adsorbed NH2 on Me-amd-precovered (2.4 nm⁻²) Ru(10-15), 1.69 nm² cell, Me-amd: N,N'-dimethylacetamidinate by rev-vdW-DF2 (remark: this method missed its lab check on clean surfaces) -> formation energy w.r.t. NH3(g) + H2(g) -0.79 eV
CHOH on Cp-precovered Ir(211) (1.6 Cp/nm²), supercell area of 1.82 nm² by optB88-vdW//rev-vdW-DF2 (remark: the same calculation in rev-vdW-DF2 missed its lab check on clean surfaces) -> formation energy referenced to gas-phase CH4, H2O and H2 0.45 eV
adsorbed H atom on H-precovered Rh(211), precoverage 11.2 × 10¹⁴ cm⁻², supercell area of 1.07 nm² by r2SCAN+rVV10//rev-vdW-DF2 (remark: the same calculation in rev-vdW-DF2 missed its lab check on clean surfaces; the slab's lower magnetic state isn't used) -> formation energy referenced to gas-phase H2 -0.57 eV, E_ads − E_ads(clean surface), positive if weaker 0.10 eV
Ni(CH3N(CH3)CH2C(CH3)O)(dmap) adsorbed on Al-terminated Ni2Al3(10-11), dmap: 1-dimethylamino-2-propoxide by RPBE//rev-vdW-DF2 (remark: the same calculation in rev-vdW-DF2 missed its lab check; a bond is so stretched that an adsorbate may be little more than its pieces) -> formation energy w.r.t. Ni(s) + CH4(g) + H2O(g) + NH3(g) + H2(g) 10.02 eV